elementary step cyclo[C(CHCH)CHCHCHCHCH]* → cyclo[C(CHCH)CCHCHCHCH]* + H* on the Mo(321) surface by harmonic transition-state theory on rev-vdW-DF2 (remark: this method missed its lab check on barriers) -> 200 °C forward rate constant, log10(k/s⁻¹) 6.3, 300 °C forward rate constant, log10(k/s⁻¹) 7.4, 400 °C forward rate constant, log10(k/s⁻¹) 8.2, log10 k$_b$ (s⁻¹ per site, unit coverages) at 300 °C 4.3
dissociation of adsorbed SiHF$_2$ into adsorbed SiF$_2$ and H on Rh(211) by harmonic transition-state theory on rev-vdW-DF2 (remark: this method missed its lab check on barriers; the saddle is mainly another motion than the bond's breaking) -> 200 °C forward rate constant, log10(k/s⁻¹) 12.0, 300 °C forward rate constant, log10(k/s⁻¹) 12.0, 400 °C forward rate constant, log10(k/s⁻¹) 12.0, log10 k$_b$ (s⁻¹ per site, unit coverages) at 300 °C 0.8
reaction Ir(cod)(Cp)* + H* → Ir(cod)* + CpH* on Ir(111), cod: 1,5-cyclooctadiene by harmonic transition-state theory on r2SCAN+rVV10//rev-vdW-DF2 (remark: the same calculation in rev-vdW-DF2 missed its lab check on barriers; the path may rise further; only an estimate, as no saddle converged) -> log10(k$_f$/s⁻¹) at 200 °C, per site at unit coverages -2.0, log10(k$_f$/s⁻¹) at 300 °C, per site at unit coverages 0.6, log10(k$_f$/s⁻¹) at 400 °C, per site at unit coverages 2.4, log10 k$_b$ (s⁻¹ per site, unit coverages) at 300 °C -21.1
reaction Ru(acac)2(CO)2* → Ru(CH3C(O)CHC(CH2)O)(acac)(CO)2* + H* on Ru(0001), acac: acetylacetonate by harmonic transition-state theory on r2SCAN+rVV10//rev-vdW-DF2 (remark: the same calculation in rev-vdW-DF2 missed its lab check on barriers) -> 200 °C forward rate constant, log10(k/s⁻¹) 13.0, 300 °C forward rate constant, log10(k/s⁻¹) 13.1, 400 °C forward rate constant, log10(k/s⁻¹) 13.1, log10 k$_b$ (s⁻¹ per site, unit coverages) at 300 °C -3.6, log₁₀ of the surface reaction probability per collision from the gas phase at 300 °C 0.0
splitting of chemisorbed AlBrI$_2$ into adsorbed AlI$_2$ and a bromine adatom on Al-terminated Al$_3$Ti(110) by harmonic transition-state theory on optB88-vdW//rev-vdW-DF2 (remark: the same calculation in rev-vdW-DF2 missed its lab check on barriers) -> 200 °C forward rate constant, log10(k/s⁻¹) 11.6, 300 °C forward rate constant, log10(k/s⁻¹) 11.8, 400 °C forward rate constant, log10(k/s⁻¹) 11.9, log10 k$_b$ (s⁻¹ per site, unit coverages) at 300 °C 11.9, log₁₀ of the surface reaction probability per collision from the gas phase at 300 °C 0.0